First-principles data

formula, system, method, remark, result
β-Si3N4(0001) with NH2 and NH coverages of 6.0 and 6.0 nm⁻², "etch step (*N)2(*NH)Si(OH) + HF(g) + H2O(g) → (*N)2SiF(OH)···*NH2 + H2O(g) (HF adding across the Si-N back bond (to *NH), with H2O as the proton's relay), lateral cell size: 1.50 nm²", r2SCAN+rVV10, -, "calculated band gap of the thin slab before the reaction step, including surface states 3.91 eV; calculated gap between the highest occupied and lowest unoccupied levels of the thin slab, surface states included, after the step and loss of any gaseous product 3.87 eV"
a-SiO2 surface with OH coverage of 4.1 nm⁻², "etch step (*O)SiCl3 + HF(g) → *OH + SiCl3F(g) (HF breaking the last Si-O back bond; once the site has reacted with 2 HCl), site: Si, initial bonds: O 1.61 Å, Cl 2.01 Å, Cl 2.03 Å, Cl 2.04 Å, bond broken: 1.61 Å, cell area: 1.45 nm²", HSE06-D3(BJ)//r2SCAN+rVV10, "one patch of a glass that a learned potential made; one site of one small amorphous model; the surface is metastable, as it has a lower form", "calculated band gap of the thin slab before the reaction step, including surface states 7.50 eV; E_HOMO − E_vac of the slab before reaction -9.00 eV; slab LUMO energy vs. vacuum before the reaction step -1.50 eV; calculated gap between the highest occupied and lowest unoccupied levels of the thin slab, surface states included, after the step and loss of any gaseous product 7.32 eV; E_HOMO − E_vac of the slab (after the step, any gaseous product desorbed) -8.92 eV; lowest unoccupied orbital energy ε_LUMO of the slab relative to E_vac (post-step, any volatile product removed) -1.60 eV"
H/Ge(100)-(2×1) with H-Ge-Ge-H dimers, "etch step (*Ge)2(*GeH)GeH + HF(g) + H2O(g) → (*Ge)2(*GeH)GeF + H2(g) + H2O(g) (HF replacing H, with H2O as the proton's relay), lateral cell size: 1.28 nm²", HSE06-D3(BJ)//r2SCAN+rVV10, "its k-points omit Γ, so the gap may be too wide", "calculated band gap of the thin slab before the reaction step, including surface states 1.74 eV; E_HOMO − E_vac of the slab before reaction -5.12 eV; slab LUMO energy vs. vacuum before the reaction step -3.38 eV; calculated gap between the highest occupied and lowest unoccupied levels of the thin slab at the TS, including surface states 1.74 eV; calculated gap between the highest occupied and lowest unoccupied levels of the thin slab, surface states included, after the step and loss of any gaseous product 1.75 eV; E_HOMO − E_vac of the slab (after the step, any gaseous product desorbed) -5.41 eV"
H/Si(100)-(2×1) with H-Si-Si-H dimers, "etch step (*Si)2(*SiH)SiF + HF(g) + H2O(g) → (*Si)2SiF2 + *SiH2 + H2O(g) (HF breaking the Si-Si dimer bond, with H2O as the proton's relay; biaxially strained by +2%), lateral cell size: 1.23 nm²", r2SCAN+rVV10, "its k-points omit Γ, so the gap may be too wide; the saddle covers only part of the step", "calculated gap between the highest occupied and lowest unoccupied levels of the thin slab at the TS, including surface states 1.40 eV"